Within PBEsol+DMFT, Mn$_{2}$Co (I4$_{1}$/amd) (remark: not the ground state) is found to have a largest long-lived d-shell local moment in the paramagnetic state of 1.033 Bohr magnetons, a largest instantaneous d-electron local moment of 2.284 Bohr magnetons and a quasiparticle mass enhancement 1/Z of 1.990.